Within r²SCAN, Ta at the grain boundary of a Σ5 (001) twist bicrystal of fcc Rh (1.38 at/nm² of solute) (remark: this method missed its lab check) is found to have a min. E_seg, E(most stable segregation site) − E(most stable site in bulk Rh) of -0.19 eV.